Calculated properties

Mo in Im-3m, W-F pair (W on Mo's site and F off-centre on a vacant Mo site), 108-site supercell, 2.35 Å apart, on lattice sites 2.73 Å apart, sharing 1 host neighbour, F beside 4 Mo
functional: RPBE on rescaled r2SCAN geometries
remark: the same calculation in r2SCAN missed its lab check on indium's pairs in Cu and Ag; may include binding to the vacancy beside F
binding energy of the complex (positive if association is favoured): -0.146 eV

CuAl2 in I4/mcm, Mn–Mn solute pair (both atoms on Cu lattice sites), θ structure, 96-site cell, d = 4.31 Å (ideal site spacing 4.24 Å), 2 host atoms neighbouring both, moments antiparallel
functional: r2SCAN meta-GGA
remark: not checked against measurements; the functionals find different magnetic states
binding energy of the complex (positive if association is favoured): -0.048 eV

Ru in P6_3/mmc, interstitial-interstitial C–H complex, 96-site cell, d(C–H) = 3.49 Å, 1 host neighbor in common, CN(C–Ru) = 6, CN(H–Ru) = 6
functional: r2SCAN meta-GGA
remark: not checked against measurements
binding energy of the complex (positive if association is favoured): -0.039 eV

Cu in Fm-3m, substitutional Ni-F pair (both on Cu sites), supercell size 108 sites, actual separation 4.33 Å, lattice-site separation 4.37 Å, 1 shared neighboring host atom
functional: PBEsol on rescaled r2SCAN geometries
remark: the same calculation in r2SCAN missed its lab check on indium's pairs in Cu and Ag
binding energy of the complex (positive if association is favoured): -0.003 eV

graphene (free-standing) with a six-atom, single-ring hole whose 6 rim atoms each bear one H, plus one Se atom
functional: rev-vdW-DF2 on r2SCAN+rVV10 geometries
remark: barely checked against measurements
binding energy at the most stable site (relative to the free atom, positive if bound): 1.18 eV

NiSi in Pnma, Al–C complex, with Al substituting for Si and C sitting off-center in the Ni vacancy,, MnP-type structure, 96-site supercell, pair separation 2.17 Å, lattice-site separation 2.36 Å, 2 shared host neighbors, C coordinated by 3 Si and 1 Ni
functional: r2SCAN meta-GGA
remark: not checked against measurements; may include binding to the vacancy beside C; the interaction reaches far, so further shells and periodic images may matter
binding energy of the complex (positive if association is favoured): 0.290 eV

one Cd atom on free-standing monolayer 1T-PtS2 with two S vacancies, one in each face and as close as they can be
functional: r2SCAN+rVV10
remark: this method missed its lab check; the empty opening is metastable
binding energy at the most stable site, relative to the free atom (positive = bound): 1.50 eV
E_TS − E_free atom for penetration through the sheet: -0.12 eV
lowest-energy-site energy with respect to bulk cadmium: -0.18 eV
ΔE_TS for passing through the sheet (ref. bulk Cd): 1.21 eV
lowest-energy-site energy with respect to an adatom on the pristine monolayer: -1.19 eV
energy change from an adatom on the pristine sheet to the transition state for crossing the sheet: 0.19 eV

single Ca atom on free-standing monolayer 1H-WSe2 with a V_WSe3 vacancy complex (one W and three neighbouring Se, cut from the upper face)
functional: HSE06+rVV10 on r2SCAN+rVV10 geometries
remark: the same calculation in r2SCAN+rVV10 missed its lab check
binding energy at the most stable site, relative to the free atom (positive = bound): 4.19 eV
E_TS − E_free atom for penetration through the sheet: -3.27 eV
lowest-energy-site energy with respect to an adatom on the pristine monolayer: -3.44 eV
energy change from an adatom on the pristine sheet to the transition state for crossing the sheet: -2.52 eV

single In adatom on a free-standing pristine 1H-WSe2 monolayer
functional: r2SCAN+rVV10
remark: this method missed its lab check
binding energy at the most stable site, relative to the free atom (positive = bound): 0.91 eV